First-principles data

[rev-vdW-DF2] layer of atomic N on the Ir(111) surface, 5.2 N/nm² (remark: this method missed its lab check on pure metals; metastable, as a structure with two adatoms bonded lies lower): mean adsorption energy per N atom (N taken from gaseous NH3 minus 3/2 H2, negative if exothermic) = 0.73 eV
[r2SCAN+rVV10 on rescaled rev-vdW-DF2 geometries] layer of atomic N on the Rh(111) surface, 10.6 N/nm² (remark: the same calculation in rev-vdW-DF2 missed its lab check on pure metals; the slab may have a lower magnetic state; metastable, as a structure with two adatoms bonded lies lower): mean adsorption energy per N atom (N taken from gaseous NH3 minus 3/2 H2, negative if exothermic) = 1.19 eV
[rev-vdW-DF2] a layer of atomic N on the Al-terminated RuAl(100) surface, 9.8 N atoms/nm² (remark: this method missed its lab check on pure metals): mean adsorption energy per N atom (N taken from gaseous NH3 minus 3/2 H2, negative if exothermic) = 0.09 eV
[RPBE on rescaled rev-vdW-DF2 geometries] layer of atomic N on the Al-terminated θ-CuAl2(001) surface, 5.5 N/nm² (remark: the same calculation in rev-vdW-DF2 missed its lab check on pure metals): mean adsorption energy per N atom (N taken from gaseous NH3 minus 3/2 H2, negative if exothermic) = -0.31 eV